r2SCAN meta-GGA run on In2SiS (space group I-42d) (remark: doubtful) finished: orientationally averaged electronic relative permittivity ε_r,∞ = 10.31, directionally averaged long-wavelength refractive index = 3.211
r2SCAN meta-GGA run on ordered Sr0.5Ca0.5BiO3 (space group R3) finished: orientationally averaged electronic relative permittivity ε_r,∞ = 4.575, directionally averaged long-wavelength refractive index = 2.139, extraordinary minus ordinary refractive index = 0.025
r2SCAN meta-GGA run on ordered TlInBr2.5Cl0.5 (space group P1) finished: orientationally averaged electronic relative permittivity ε_r,∞ = 4.417, directionally averaged long-wavelength refractive index = 2.102
DFT (PBEsol) run on barium lead oxide BaPb2O3 (space group C2/c) finished: orientationally averaged electronic relative permittivity ε_r,∞ = 5.782, directionally averaged long-wavelength refractive index = 2.405
DFT (PBEsol) run on lithium barium tin oxide Li2BaSnO4 (space group I-42m) finished: orientationally averaged electronic relative permittivity ε_r,∞ = 3.805, directionally averaged long-wavelength refractive index = 1.951, extraordinary minus ordinary refractive index = 0.043
DFT-LDA run on TiSi3C4 (space group Pmm2) finished: orientationally averaged electronic relative permittivity ε_r,∞ = 10.26, directionally averaged long-wavelength refractive index = 3.203
DFT (PBEsol) run on Ag2InBS4 (space group I-4) (remark: doubtful) finished: orientationally averaged electronic relative permittivity ε_r,∞ = 8.212, directionally averaged long-wavelength refractive index = 2.866
DFT (PBEsol) run on Na2Pt2P2SO7 (space group Cm) finished: orientationally averaged electronic relative permittivity ε_r,∞ = 3.583, directionally averaged long-wavelength refractive index = 1.893
DFT (PBEsol) run on beryllium mercury zinc sulfide BeHgZn2S4 (space group R3m), -1.5% uniaxial deformation along [1-100] (remark: doubtful) finished: orientationally averaged electronic relative permittivity ε_r,∞ = 6.841, directionally averaged long-wavelength refractive index = 2.616
N12 run on magnesium zinc oxide MgZn5O6 (space group P3m1) finished: orientationally averaged electronic relative permittivity ε_r,∞ = 3.941, directionally averaged long-wavelength refractive index = 1.985
DFT (PBEsol) run on SrClBr (space group P2_1/m) finished: orientationally averaged electronic relative permittivity ε_r,∞ = 3.059, directionally averaged long-wavelength refractive index = 1.749
DFT (PBEsol) run on sodium lithium indium bromide Na2LiInBr6 (space group R3) finished: orientationally averaged electronic relative permittivity ε_r,∞ = 3.216, directionally averaged long-wavelength refractive index = 1.793, extraordinary minus ordinary refractive index = -0.112